First-principles data

With DFT-HSE06, we obtain for substitutional magnesium (Mg_Si) in diamond cubic Si [Fd-3m] (charge +1, spin 3/2, about Td symmetry, nucleus: Si with 4 Si at 2.33 to 2.36 Å, 3.9 Å from the atom with the most spin, mean of 12 alike) an atomic spin population (Voronoi partitioning) of 0.030 electrons, a p-orbital spin population in the atom's PAW sphere of 0.009 electrons and a d-orbital spin population in the atom's PAW sphere of 0.004 electrons. Calculations on the aluminum–hydrogen complex (Al_Si–H_i) in 4H-SiC (4H polytype, charge -1, spin 1/2, on the quasi-cubic site of Si, about Cs symmetry, nucleus: Si with 4 C at 1.88 to 1.89 Å, 3.98 Å from the atom with the most spin) with r2SCAN on HSE06 geometries (remark: this charge is never the stable one) yield an atomic spin population (Voronoi partitioning) of 0.016 electrons.